YTeF (space group R-3m, No. 166) | r2SCAN | average volume per atom 24 Å³ per atom
TiNbTa (space group Imma, No. 74) | PBEsol (remark: without LO-TO splitting) | maximum zone-center phonon frequency (no LO-TO splitting) 369 cm-1
ZnGaInO₄ (space group R3m, No. 160) | PBEsol (remark: doubtful) | total (electronic + ionic) dielectric constant 12
stannite ZnCu₂GeSe₄ (space group I-42m, No. 121), under biaxial strain of -2% in the (001) plane | PBEsol | strain energy 4.356 meV/atom | ⟨σ∥⟩ (tension positive) -1.659 GPa